Computed values

Al1 Hf2 N3 Ti2 (P6₃/mmc) | LDA (VWN) | N(E) within ~0.4 eV of E_F: 0.280 states/eV per atom